DFT results

Calculations on ScHfAs2 (I41/amd) with DFT-r2SCAN yield a σ_abs/V for a small spherical nanoparticle in water at λ = 400–700 nm of 12 μm²/μm³ and a σ_abs/V for a small spherical nanoparticle in water at λ = 700–1350 nm of 13 μm²/μm³.